Calculated properties

An O atom (bonded to 3 Ga and 1 Zn; to 1 In, 2 Ga and 1 Zn without the defect; 3.84 Å from the defect) at an O vacancy (charge +2; the missing O was bonded to 1 Ga and 2 Zn; nearest metals Zn at 1.9 Å, Zn at 2.0 Å, Ga at 2.2 Å, Zn at 3.3 Å and Ga at 3.5 Å) in amorphous InGaZnO4 of low density (5.24 g/cm³) was studied in DFT (r2SCAN) (remark: not checked against measurements; a learned potential made the glass; without the cell's charged background, about 0.2 eV higher per unit of positive charge; with the core hole its sign may differ), where its initial-state O 1s binding-energy shift (relative to its element's mean in the defect-free film) equals 0.34 eV and its initial-state O 1s binding-energy shift (relative to the same atom without the defect) equals 0.83 eV.